r2SCAN+rVV10 predicts that La8SiP3Cl4 (R-3m) has a wavelength (dip in reflectance) of 480 nm and a reflectance (dip in reflectance) of 18 %.
r²SCAN gives the Cr-Fe compound CrFe3 (Cmmm) a wavelength (dip in reflectance) of 490 nm and a reflectance (dip in reflectance) of 56 %.
r²SCAN predicts that the Hf-Zr compound HfZr (C2/m) has a wavelength (dip in reflectance) of 700 nm and a reflectance (dip in reflectance) of 57 %.
r²SCAN gives the Ru-Pd-Ga compound Ru5PdGa6 (Immm) a wavelength (dip in reflectance) of 670 nm and a reflectance (dip in reflectance) of 37 %.
r²SCAN gives the Zr-Cu-Zn compound ZrCu2Zn3 (P6_3/mmc) a wavelength (dip in reflectance) of 470 nm and a reflectance (dip in reflectance) of 42 %.
r²SCAN gives the La-Pt-Zn compound LaPtZn (P-62m) a wavelength (dip in reflectance) of 420 nm and a reflectance (dip in reflectance) of 33 %.
r²SCAN gives the La-Pt-Zn-Ga compound LaPt2ZnGa2 (P-3m1) a wavelength (dip in reflectance) of 450 nm and a reflectance (dip in reflectance) of 41 %.
r²SCAN gives Ca4MgSn3 (I4/mcm) a wavelength (dip in reflectance) of 440 nm and a reflectance (dip in reflectance) of 47 %.